First-principles data

- amorphous Si₃N₄ with 4.3 NH₂ and 4.3 NH per 100 Å² of surface, reaction EtOH → OEt* + H* (by O-H scission, opening one of the surface's Si-N bonds; EtOH = ethanol), supercell area 1.16 nm², p_gas = 10 Pa: transition-state theory on optB88-vdW//r2SCAN+rVV10 (remark: r2SCAN+rVV10 missed its lab check on sticking probabilities; its edge-sharing tetrahedra may be unusually reactive; one patch of a glass that a learned potential made; the slab has a lower form) activation energy of the reaction from the adsorbed state, from the local Arrhenius slope at 250 °C 1.22 eV, log10 k_fwd (k_fwd in s⁻¹, adsorbed reactant) at 250 °C 0.1, lg(k_rev/s⁻¹), T = 250 °C -1.2, log₁₀ of the forward reaction rate per surface site (s⁻¹) at 250 °C, back reaction ignored -4.3
- amorphous Al₂O₃ with 7.2 OH/nm², reaction C4H12NOSi* + H2O → C4H13NOSi + OH* at a full inhibitor layer of bis(dimethylamino)dimethylsilane (bound by SiMe2(NMe2)2 + H* → SiC4H12N* + C2H7N; 1.8 per nm²), supercell area 1.11 nm², p_gas = 10 Pa: transition-state theory on rev-vdW-DF2//r2SCAN+rVV10 (remark: r2SCAN+rVV10 missed its lab check on layers' densities and losses; one patch of a glass that a learned potential made; the slab has a lower form) activation energy of the reaction from the adsorbed state, from the local Arrhenius slope at 250 °C 1.06 eV, log10 k_fwd (k_fwd in s⁻¹, adsorbed reactant) at 250 °C 2.7, base-10 logarithm of the reactive sticking coefficient, 250 °C -8.6
- bare TiN(100) slab, reaction Zr(NMe2)4 → C8H23N4Zr* + H* (by C-H scission, on the surface's metal atoms; Zr(NMe2)4 = tetrakis(dimethylamido)zirconium), supercell area 1.16 nm², p_gas = 10 Pa: transition-state theory on r2SCAN+rVV10 (remark: this method missed its lab check on sticking probabilities; crowded by its periodic images) activation energy of the reaction from the adsorbed state, from the local Arrhenius slope at 250 °C 0.75 eV, log10 of the pre-exponential factor for the reaction from the adsorbed state in s⁻¹ at 250 °C 12.3, log10 k_fwd (k_fwd in s⁻¹, adsorbed reactant) at 250 °C 5.1, lg(k_rev/s⁻¹), T = 250 °C 5.0, base-10 logarithm of the reactive sticking coefficient, 250 °C 0.0
- amorphous SiO2 with 4.1 OH per nm², reaction O-H* + Hf(OiPr)4 → O-Hf(OiPr)3* + iPrOH (Hf(OiPr)4 = tetraisopropoxohafnium) at a full inhibitor layer of acetic acid (bound by AcOH + OH* → C2H3O2* + H2O; 3.4 per nm²), less one molecule per cell,, 1.45 nm² cell, gas at 10 Pa: transition-state theory on rev-vdW-DF2//r2SCAN+rVV10 (remark: not checked against measurements; an unconfirmed saddle; one patch of a glass that a learned potential made; the slab has a lower form; with estimated vibrations) activation energy of the reaction from the adsorbed state, from the local Arrhenius slope at 250 °C 0.59 eV, log10 k_fwd (k_fwd in s⁻¹, adsorbed reactant) at 250 °C 7.4, lg(k_rev/s⁻¹), T = 250 °C 6.6, base-10 logarithm of the reactive sticking coefficient, 250 °C -0.7